First-principles data

Compound & Space group & Method & Remark & Result \\
\hline
CuNbAl$_{2}$ & P4/mmm & r2SCAN+rVV10 & - & atomic volume 14.7 Å³/atom \\
Hg6BeS2Se5 & R3m & MACE-MPA-0+D3(BJ) (machine-learned potential) & - & C$_{44}$ 9.93 GPa; Poisson's ratio (Hill) 0.397; longitudinal sound velocity v$_{l}$ (polycrystalline) 3.009 km/s; polycrystalline transverse sound velocity 1.244 km/s; θ$_{D}$ from elastic constants 140.4 K \\
Zn$_{2}$Sc$_{6}$O & Fm-3m & PBEsol & - & Poisson's ratio (Hill) 0.226; longitudinal sound velocity v$_{l}$ (polycrystalline) 6.066 km/s; polycrystalline transverse sound velocity 3.611 km/s; θ$_{D}$ from elastic constants 453.3 K \\
ordered Ga$_{0.6}$Al$_{0.4}$As$_{0.8}$Sb$_{0.2}$ & R3m & PBEsol & without LO-TO splitting & highest optical phonon frequency at Γ 363 1/cm \\